{"compound": "HfZrO4", "space_group": "Pc", "system": "Co on Hf's site, polar orthorhombic phase, Hf and Zr in alternate (001) planes, charge 0, spin 5/2, about C1 symmetry, nucleus: Zr with 7 O at 2.05 to 2.29 Å, 3.65 Å from the atom with the most spin", "method": "PBEsol on HSE06 geometries", "remark": "hardly checked against measurements for such a metal; a lower, rearranged state exists; the isotropic part is numerically unsure by about 3 MHz; the isotropic part lacks core polarization", "isotropic hyperfine parameter a for zirconium-91 [MHz]": -2.45}